Calculated properties

| Crystal | Symmetry | Case | Functional | Remark | ΔE_f [eV] |
|---|---|---|---|---|---|
| ZrAuGe2 | C2/m | neutral Au-on-Ge antisite (next to 4 Au and 4 Zr), 32-atom cell, from the pure elements | r²SCAN | - | 0.26 |
| ZnHgSSe | Pm | neutral S vacancy (V_S) (next to 3 Hg and 1 Zn), 32-atom cell, from the pure elements | r²SCAN | - | 1.42 |
| Pb8Se3Te5 | Pmm2 | neutral Se vacancy (V_Se) (site 3 of 3), 32-atom cell, from the pure elements | r²SCAN | - | 2.63 |
| Hf4BaS8 | R-3m | neutral S vacancy (V_S) (site 2 of 2), 26-atom cell, from the pure elements | r²SCAN | - | 4.55 |
| Al4GaPSb4 | Cm | neutral Al vacancy (V_Al) (next to 4 Sb), 30-atom cell, from the pure elements | GGA-PBEsol | - | 2.38 |
| Sn2SSe3 | Pmn21 | neutral S vacancy (V_S), 24-atom cell, from the pure elements | PET-MAD-S 1.6+D3(BJ) (machine-learned potential) | - | 1.88 |
| MoCrC | P3m1 | neutral Cr vacancy, 27-atom cell, from the pure elements | r²SCAN+rVV10 | doubtful: it includes the strain energy of another functional's geometry | 2.43 |
| W3RhB3 | Cmcm | neutral W-on-Rh antisite, 42-atom cell, from the pure elements | PET-OMAD-S (machine-learned potential) | - | 1.42 |
| GaInMgTe4 | I-4 | neutral antisite In on the Ga sublattice (In_Ga), 35-atom cell, from the pure elements | r²SCAN+SOC | doubtful: it includes the strain energy of another functional's geometry | -0.11 |
| SnVHf2S8 | P2/m | neutral Hf vacancy (Vac_Hf), 36-atom cell, from the pure elements | r²SCAN+D3(BJ) | - | 8.35 |
| Al6Pd4Ca | P-6m2 | neutral interstitial Pd (Pd_i), 33-atom cell, from the pure elements | AM05 | doubtful: it includes the strain energy of another functional's geometry | 0.22 |
| PdZr2Ge2 | P4/mbm | neutral Ge vacancy (V_Ge), 30-atom cell, from the pure elements | HSE | doubtful: it includes the strain energy of another functional's geometry | 2.56 |